Simulation summary

At the DFT (PBEsol) level, a neutral nickel vacancy (11-fold site) in monoclinic Pd3Ni3Ag2Sn4 in P2/m (24-atom host supercell, chemical potentials taken from the elemental phases) shows a defect formation energy of 0.08 eV. At the r2SCAN+rVV10 level, neutral titanium on the aluminum site in orthorhombic Ti3Pd4Al in Pmma (32-atom host supercell, chemical potentials taken from the elemental phases) (remark: doubtful: it includes the strain energy of another functional's geometry) shows a defect formation energy of 0.45 eV. According to rMS-RPBEl, neutral scandium on the selenium site (next to 1 Ca and 5 Sc) in tetragonal CaScSe2 in P4/nmm (32-atom host supercell, chemical potentials taken from the elemental phases) (remark: doubtful: it includes the strain energy of another functional's geometry) has a defect formation energy of 6.48 eV. At the MACE-MPA-0 (machine-learned potential) level, a neutral copper vacancy (site 1 of 3) in tetragonal CoCu7 in I4/mmm (Cu-rich limit, 32-atom supercell) shows a defect formation energy of 0.98 eV. At the PET-OMat-S+D3(BJ) (machine-learned potential) level, neutral mercury on the cadmium site in tetragonal ordered Cd0.25Hg0.25Zn0.5S in I-4 (32-atom host supercell, chemical potentials taken from the elemental phases) shows a defect formation energy of 0.98 eV. According to r2SCAN+D4, a neutral cadmium vacancy (site 4 of 5) in trigonal Cd5ZnSTe5 in P3m1 (36-atom host supercell, chemical potentials taken from the elemental phases) (remark: doubtful: it includes the strain energy of another functional's geometry) has a defect formation energy of 3.33 eV. According to DFT (PBEsol), a neutral N interstitial in VPdNi4 in F-43m (24-atom cell, from the pure elements) has a defect formation energy of 0.81 eV. According to r2SCAN meta-GGA, the neutral lithium interstitial in triclinic HfTi2O6 in P1 (36-atom host supercell, chemical potentials taken from the elemental phases) has a defect formation energy of -2.32 eV. According to SevenNet-l3i5 (machine-learned potential), a neutral zirconium vacancy (next to 3 Al, 12 Ni and 1 Zr) in monoclinic Zr3Ni8Al in Cm (36-atom host supercell, chemical potentials taken from the elemental phases) has a defect formation energy of 1.80 eV. At the HSE06 hybrid DFT level, a neutral Ru-on-Al antisite (4-fold site) in RuPtAl4 in R-3m (24-atom cell, from the pure elements) (remark: doubtful: it includes the strain energy of another functional's geometry) shows a defect formation energy of 2.21 eV. According to rev-vdW-DF2, the neutral nitrogen interstitial in rhombohedral Ba6RhPd2Au in R3 (30-atom host supercell, chemical potentials taken from the elemental phases) (remark: doubtful: it includes the strain energy of another functional's geometry) has a defect formation energy of -0.91 eV. At the PET-OMAD-S (machine-learned potential) level, a neutral tin interstitial in monoclinic AuInSn in Cm (36-atom host supercell, chemical potentials taken from the elemental phases) shows a defect formation energy of 1.41 eV. According to optB88-vdW, a neutral selenium interstitial in monoclinic ordered PtS0.5SeTe0.5 in Pm (24-atom host supercell, chemical potentials taken from the elemental phases) (remark: doubtful: it includes the strain energy of another functional's geometry) has a defect formation energy of 2.92 eV. According to PET-MAD-S 1.6 (machine-learned potential), neutral tin on the selenium site in hexagonal Sc4SnC2Se in P-6m2 (32-atom host supercell, chemical potentials taken from the elemental phases) has a defect formation energy of 4.41 eV. According to DFT (PBEsol), a neutral tungsten vacancy (8-fold site) in monoclinic TaW2MoAs6 in Cm (30-atom host supercell, chemical potentials taken from the elemental phases) has a defect formation energy of 2.17 eV. According to r2SCAN+SOC, a neutral vanadium vacancy (next to 4 Ru and 4 V) in cubic TaV2Ru in F-43m (32-atom host supercell, chemical potentials taken from the elemental phases) has a defect formation energy of 4.03 eV.